[r2SCAN meta-GGA] a-InGaZnO4 cooled at a rate of 3 × 10¹² K/s, Ga atom (bonded to 4 O; 3.54 Å from the defect) at interstitial H (charge -1; as a hydroxyl; nearest metals Ga at 2.4 Å, Ga at 2.5 Å, Zn at 2.5 Å, Ga at 2.6 Å and In at 2.7 Å) (remark: such values missed their lab check; a learned potential made the glass; metals trap two of the electrons, and in HSE06 such forms are almost never as stable as charge +1; includes a lasting rearrangement of the glass; the sign means little, as η is near 1): C_Q(⁷¹Ga) = 10.2 MHz, asymmetry parameter of the nuclear quadrupole interaction = 0.95
[r2SCAN + dilute-defect thermodynamics] intermetallic Ru2Al3 [I4/mmm], V_Ru (remark: this method missed its lab check on diffusion in compounds; uses lower magnetic states in which it wasn't relaxed): apparent defect formation energy at 300 °C, stoichiometric composition = 2.09 eV, Arrhenius formation energy at 300 °C in Al-rich material (0.2 at.% excess Al) = 0.98 eV, Arrhenius formation energy at 300 °C in Ru-rich material (0.2 at.% excess Ru) = 3.20 eV
[HSE06 on r2SCAN geometries] amorphous In-Ga-Zn oxide (In:Ga:Zn = 2:1:1), In atom (bonded to 6 O; 2.66 Å from the defect) at an O vacancy holding two H (charge +2; as one H on metal and a hydroxyl; the missing O was bonded to 3 In; nearest metals In at 1.9 Å, In at 2.1 Å, In at 2.3 Å, In at 3.1 Å and Ga at 3.3 Å) (remark: such values missed their lab check, which had only other elements; a learned potential made the glass): quadrupole coupling constant C_Q of ¹¹⁵In = 284 MHz
[ωB97X-D3(BJ)] gas-phase reaction MoOCl3 + HI → MoOCl2I + HCl: newly formed Mo–I bond distance in product 1 = 2.56 Å, first-product Mayer bond order for the newly created Mo–I bond = 1.21, Hirshfeld stockholder charge on the first product's molybdenum atom = 0.69 e, length of the newly formed H–Cl bond in the second product = 1.28 Å, Mayer bond order of the new H-Cl bond in the second product = 0.99
[CCSD(T)//ωB97X-D3(BJ)] dissociative electron attachment to gas-phase GaClI2 yielding GaI2⁻ + Cl (remark: not checked against measurements): E_th (thermochemical, 0 K) = 0.81 eV
[transition-state theory on r2SCAN+rVV10] Si28B24N54C8H10 model of amorphous SiBCN with 8 at.% hydrogen, reaction B-C + H2O → B-OH + H-C of one molecule with one B-C bond, at one 1.59 Å bond picked for a low transition state, with the attacked B bonded to 2 N and 1 C, and the leaving C to 3 B and 1 Si at angles of 99°, 116° and 126° to the bond (remark: not checked against measurements; the glass is a bond-switching model; this glass's gap and easiest reactions may be those of defects; may be several orders of magnitude too high; no tunnelling or back reaction): log10 of the first-order rate constant in s⁻¹ at 25 °C for a molecule adjacent to the bond = -1.4, log₁₀ k_eff (effective rate per bond in s⁻¹, equilibrium with 1 bar gas, 25 °C) = -1.4
[CCSD(T)//PBE0-D3(BJ)] the gas-phase reaction BHI2 → BI2 + H (remark: not checked against measurements): BDE_298 = 421.6 kJ mol⁻¹
[ωB97M-V//r2SCAN+rVV10] methylated amorphous SiO2 (a model of SiOCH), with 2.8 Si-CH3 and 1.4 OH per nm², reaction O-H* + AlHMe2 → O-AlHMe* + CH4 (AlHMe2 = hydridodimethylaluminium), 1.45 nm² cell (remark: r2SCAN+rVV10 missed its lab check on barriers; one patch of a glass that a learned potential made; the slab may have a lower form): barrier height measured from the adsorbed state = 0.65 eV, saddle-point energy relative to the isolated reactants = -0.45 eV
[r2SCAN with HSE06 band edges] hafnon (hafnium(IV) silicate), Mo_Si (remark: less sure for a partly filled d or f shell; an unsure finite-size correction; the carriers may be the host's own; a charge may not be stable; the host's gap may be too narrow): (3-/4-) charge transition level above the VBM = 6.56 eV, (3-/4-) charge transition level below the CBM = 0.69 eV
[PW6B95-D3(BJ)//ωB97X-D3(BJ)] oxidative addition Pt(CH3)2(CO)2(g) + HCl(g) → PtH(CH3)2Cl(CO)2(g) (remark: the same calculation in ωB97M-V missed its lab check on transition metals' reaction enthalpies; the path may end in a higher isomer of the product): enthalpy of reaction at 298 K = 28.9 kJ mol⁻¹
[B2GP-PLYP-D3(BJ)//ωB97X-D3(BJ)] gas-phase dissociative electron attachment e⁻ + Zr(NH2)(NMe2) → Zr(NH2) + NMe2⁻ (remark: not checked against measurements; a ground state's spin is unsure; spin-contaminated): E_th (thermochemical, 0 K) = 3.40 eV
[PBEsol on rescaled r2SCAN geometries] tantalum disilicide [P6222], F bound to the Ta vacancy, F next to 2 Si (remark: not checked against measurements): binding energy of interstitial fluorine to the vacancy excluding ZPE (positive for attraction) = 2.47 eV, F–vacancy binding energy (relative to interstitial F, positive for attraction, with r2SCAN ZPE correction) = 2.50 eV
[r2SCAN with semicore states] amorphous phase of In-Ga-Zn-O with 1:1:4 cation stoichiometry, O atom (bonded to 1 In, 1 Ga and 1 Zn at 1.82 to 2.16 Å), defect-free, quenched sample 3 (remark: such values missed their lab check; a learned potential made the glass; the sign means little, as η is near 1): ¹⁷O quadrupolar coupling constant C_Q = 4.85 MHz
[transition-state theory on r2SCAN+rVV10] amorphous Si3N4 with 4.3 NH2 and 4.3 NH per 100 Å² of surface, reaction [CHO2]* + MoCl5 → Cl* + [CHO2]MoCl4 at a full inhibitor layer of HCOOH (bound by HCOOH + NH2* → CHO2* + NH3; 4.3 per nm²), less one molecule per cell,, 1.16 nm² cell, gas at 10 Pa (remark: not checked against measurements; an unconfirmed saddle; its edge-sharing tetrahedra may be unusually reactive; one patch of a glass that a learned potential made; the slab has a lower form; with estimated vibrations): log10(A / s⁻¹) for the reaction from the adsorbed state at 400 °C = 13.2, lg(k/s⁻¹) for the reaction starting from the adsorbed state, 400 °C = -0.6
[optB88-vdW//PBE0-D3(BJ)] gas-phase reaction Al(N(CH3)2)2(hfac) → Al(CH3NCH2)(hfac) + HN(CH3)2, hfac: hexafluoroacetylacetonate (remark: the same calculation in ωB97M-V missed its lab check on main-group barriers; the saddle lies below the separated products): enthalpy of activation at 298 K for a single step = 207.6 kJ mol⁻¹
[r2SCAN+rVV10] trigonal tellurium, Ge_Te: Bader charge of the Ge atom in charge state -2 = 0.26 e